Computed values

When TaAlCa2O6 (Fm-3m) is calculated with DFT (r2SCAN), the ω_max(Γ) of the simulation cell is 926.0 cm⁻¹.
When Ag2O (P4_2/mnm) is calculated with DFT-PBEsol, the ω_max(Γ) of the simulation cell is 414.9 cm⁻¹.